{"formula": "Sc2IrCo", "sg": "Fm-3m", "case": "(110) slab, t_film = 8.9 Å", "xc": "PBEsol", "theoretical band gap [eV]": 0.0}
{"formula": "PdAuBi6", "sg": "R-3", "case": "(11-20) slab, t_film = 10.5 Å", "xc": "HSE06", "theoretical band gap [eV]": 0.0}
{"formula": "AuGaBrI3", "sg": "P1", "xc": "HSEsol", "theoretical band gap [eV]": 2.9}
{"formula": "RuCd6", "sg": "Fm-3m", "xc": "HSE06", "theoretical band gap [eV]": 0.0}
{"formula": "BaTiF6", "case": "(11-20) film, about 7 Å thick", "xc": "N12-SX", "theoretical band gap [eV]": 6.9}
{"formula": "Ta5WMo6", "sg": "Immm", "xc": "HISS", "theoretical band gap [eV]": 0.0}
{"formula": "Lu2TiO5", "sg": "Cmcm", "case": "(001) slab, t_film = 5.1 Å", "xc": "r2SCAN", "theoretical band gap [eV]": 3.0}
{"formula": "Pd8AuIn2", "sg": "C2/m", "case": "(001) surface, 12.1 Å film", "xc": "HSE06", "theoretical band gap [eV]": 0.0}
{"formula": "In2HfCl2Br4", "sg": "C2/m", "xc": "HISS", "theoretical band gap [eV]": 4.0}
{"formula": "YAgSe2", "sg": "P-421m", "case": "(100) surface, 16.6 Å film", "xc": "r2SCAN+rVV10", "theoretical band gap [eV]": 1.6}
{"formula": "HgZn4Se3STe", "sg": "Pm", "xc": "optB88-vdW", "theoretical band gap [eV]": 0.0}
{"formula": "Mg3SSe2", "sg": "Cc", "case": "(010) slab, t_film = 6.2 Å", "xc": "r2SCAN+rVV10", "theoretical band gap [eV]": 3.3}